{"compound": "tetragonal strontium tin oxide Sr4Sn3O10", "space_group": "No. 139", "method": "MACE-MPA-0 (machine-learned potential)", "remark": "without LO-TO splitting", "highest zone-center phonon frequency [cm⁻¹]": 690}
{"compound": "BaSrHfS4", "space_group": "Cmmm", "method": "hybrid DFT (HSE06)", "volume [Å³ per atom]": 26.7}